monoclinic Ca16N32Sn9TiZr6 in #12 was studied in r2SCAN, where its magnetic moment equals 0.00 μB/atom.

Within r2SCAN+U, RaCu2O4 in Cmmm is found to have a magnetic moment of 0.00 μB/atom.

Within r2SCAN, monoclinic AuCuSiTe3 in #9 is found to have a magnetic moment of 0.00 μB/atom.

Within r2SCAN, orthorhombic ordered Ge0.5Si0.5O2 in #65 is found to have a magnetic moment of 0.00 μB/atom.

cubic indium telluride (In3Te) in #229 was studied in r2SCAN+rVV10, where its magnetic moment equals 0.00 μB/atom.

Lu2PSe in P63/mmc was studied in r2SCAN+rVV10, where its magnetic moment equals 0.00 μB/atom.

rhombohedral manganese iron telluride (Mn4FeTe5) in #166 was studied in r2SCAN, where its magnetic moment equals 0.40 μB/atom.

Within r2SCAN, cubic trimagnesium diphosphide in #206 is found to have a magnetic moment of 0.00 μB/atom.